First-principles data

At the r2SCAN level, CrRu$_{3}$Si$_{2}$ (space group P4/mmm, tetragonal) shows a shortest Ru–Si bond length of 2.46 Å and a shortest Cr–Ru bond length of 2.64 Å.

At the HSE06 + spin-orbit coupling level, CuGePS (space group R3m, rhombohedral) shows a maximum hole effective mass over all directions of 1.1 mₑ, a valence-band density-of-states effective mass of 0.96 mₑ and a valence-band effective DOS at 300 K of 2.4e+19 cm⁻³.

At the r²SCAN+U level, CrAsO$_{4}$ (space group Cmmm, orthorhombic) shows an average electron effective mass of 0.69 mₑ.

At the r2SCAN level, SmNiIn (space group P$\bar{6}$2m, hexagonal) shows a Sm 5d projected DOS at the Fermi level (states/eV per Sm atom) of 1.07, a Ni 3d projected DOS at the Fermi level (states/eV per Ni atom) of 0.60, an In 5s projected DOS at the Fermi level (states/eV per In atom) of 0.037 and an In 5p projected DOS at the Fermi level (states/eV per In atom) of 0.87.

At the r2SCAN level, NaIrTl$_{2}$H$_{6}$ (space group P$\bar{3}$m1, trigonal) shows a m$_{e}$* in the ab plane of 0.48 mₑ and an electron mass parallel to the c-axis of 2.0 mₑ.

According to r2SCAN, La$_{2}$ZrRh$_{4}$Sb$_{3}$ (space group P$\bar{4}$m2, tetragonal) has a n(Rh 4d) per atom summed over filled states of 8.4, an occupied Rh 4d band centre relative to E$_{F}$ of -2.70 eV, a n(Sb 5s) per atom summed over filled states of 1.5, an occupied Sb 5s band centre relative to E$_{F}$ of -10.29 eV, a n(Sb 5p) per atom summed over filled states of 3.4 and an occupied Sb 5p band centre relative to E$_{F}$ of -3.78 eV.

According to r²SCAN+U, YFeF$_{6}$ (space group Fm$\bar{3}$m, cubic) has a n(Y 4d) per atom summed over filled states of 0.9, an occupied Y 4d band centre relative to the VBM of -2.13 eV, a n(Fe 3d) per atom summed over filled states of 5.5, an occupied Fe 3d band centre relative to the VBM of -4.63 eV, a n(F 2p) per atom summed over filled states of 5.6 and an occupied F 2p band centre relative to the VBM of -1.62 eV.

According to r²SCAN shifted to the HSE06 gap + spin-orbit coupling, Pb$_{4}$AtBr$_{7}$ (space group P3m1, trigonal) has a theoretical blueshift of the absorption onset from the bandgap of 0.50 eV, an absorption threshold for vertical transitions at α = 10 μm⁻¹ of 3.07 eV, a direct optical absorption coefficient α at λ = 589 nm of 2.5 per μm and a theoretical maximum power conversion efficiency of a 0.5 μm thick solar cell from direct absorption of 20.1 %.

At the r2SCAN level, LiMnAlH$_{6}$ (space group P2$_{1}$/c, monoclinic) shows an E$_{hull}$ of 31 meV/atom, a cohesive energy of the solid of 2.64 eV/atom and a calculated density of 2.20 g/cm³.

At the r2SCAN level, the Mössbauer signal from 119Sn nuclei in Sr$_{2}$ZnSn$_{3}$ (space group P6$_{3}$/mmc, hexagonal) shows an average isomer shift relative to CaSnO$_{3}$ or SnO$_{2}$ of 2.00 mm/s.

At the r2SCAN level, Hf$_{4}$TiC$_{5}$ (space group I4/m, tetragonal) shows a worst-axis resistivity scaling figure of merit ρ$_{0}$ × λ of 28.8 ×10⁻¹⁶ Ω m².

At the r2SCAN level, La$_{4}$GeSb (space group P2$_{1}$/m, monoclinic) shows a largest magnetic moment from the spin density integrated over an atomic sphere of 0.18 Bohr magnetons.